{"formula": "Li8As2Se", "sg": "Immm", "xc": "r2SCAN", "mean Bader basin volume V_Bader of Li [Å³]": 3.8, "mean Bader basin volume V_Bader of As [Å³]": 47.7, "mean Bader basin volume V_Bader of Se [Å³]": 44.4}
{"formula": "C5H10Cl2O2", "sg": "No. 9", "xc": "r2SCAN+rVV10", "enthalpy of formation [eV atom⁻¹]": -0.41}
{"formula": "V2CoNi6", "sg": "No. 69", "xc": "r2SCAN", "Vzz(V) [×10²¹ V/m²]": 0.48, "asymmetry parameter η of the V EFG tensor": 0.17, "absolute value of the nuclear quadrupole coupling constant of vanadium [MHz]": 0.604, "highest nuclear quadrupole resonance frequency of vanadium [MHz]": 0.129, "Vzz(Co) [×10²¹ V/m²]": -1.45, "asymmetry parameter η of the Co EFG tensor": 0.29}
{"formula": "TbOAt", "sg": "No. 129", "xc": "HSE06", "remark": "4f levels left out", "calculated Eg [eV]": 3.69}